First-principles data

| Crystal | Symmetry | Case | Theory | Remark | Result |
|---|---|---|---|---|---|
| Dy2OS2 | Pnma | Dy self-interstitial (Dy_i) | r2SCAN with HSE06 band edges | - | number of unpaired electrons outside 4f shells in charge state +3 0.00; number of unpaired electrons outside 4f shells in charge state +2 1 |
| SrMg2As2 | P-3m1 | Dy-on-Sr substitution (Dy_Sr) | r2SCAN+rVV10 with HSE06 band edges | further charges may be stable | number of unpaired electrons outside 4f shells in charge state +1 0.00; number of unpaired electrons outside 4f shells in charge state 0 1 |